r²SCAN run on a-InGaZnO (In:Ga:Zn = 1:1:2), In atom (neighbours O at 2.03, 2.05, 2.06, 2.17 and 2.37 Å; nearest metal Zn at 3.23 Å; 3.92 Å from the defect) at an O vacancy (charge +1; the missing O was bonded to 1 In, 1 Ga and 2 Zn; nearest metals Zn at 2.2 Å, Ga at 2.3 Å, In at 2.5 Å, Zn at 2.7 Å and Zn at 2.9 Å) (remark: a learned potential made the glass; this form is never the stable one in HSE06) finished: s-channel spin population in the atom's projector augmented-wave sphere = 0.002 electrons, atomic p spin population (PAW sphere) = -0.001 electrons, d component of the site-projected spin magnetisation (PAW sphere) = 0.002 electrons
r²SCAN run on a-InGaZnO (In:Ga:Zn = 1:2:1), O atom (bonded to 2 In, 1 Ga and 1 Zn; 3.71 Å from the defect) at an O vacancy holding one H (charge -1; as H on metal; the missing O was bonded to 1 In and 2 Ga; nearest metals Ga at 1.9 Å, In at 2.5 Å, Ga at 2.7 Å, In at 3.0 Å and In at 3.6 Å) (remark: such values missed their lab check; a learned potential made the glass; metals trap two of the electrons, and in HSE06 such forms are almost never as stable as charge +1; includes a lasting rearrangement of the glass) finished: NQCC C_Q for ¹⁷O = 2.68 MHz, EFG tensor asymmetry = 0.41
PBEsol ΔSCF on r²SCAN+rVV10 geometries run on 0.25 ML O(fcc)/Ir(111)-(2×2), Cl atom (bonded to Hf; one of 2 alike) of intact adsorbed HfCl4, coverage = 0.98/nm2 (remark: not checked against measurements) finished: ΔE_B(Cl 2p3/2) relative to Hf-bonded Cl in HfCl4 gas with the surface's pre-adsorption work function added = -2.37 eV
HSE run on beta-Si3N4, Ti_i, charge +1, spin 3/2, about S6 symmetry, nucleus: Ti with 6 N at 2.43 Å, part of the defect and with the most spin finished: Voronoi spin population of the atom = 2.380 electrons, net s-electron spin within the atom's projector augmented-wave sphere = 0.031 electrons, PAW-sphere p spin population of the atom = 0.011 electrons, N_d↑ − N_d↓ in the atom's PAW sphere = 2.006 electrons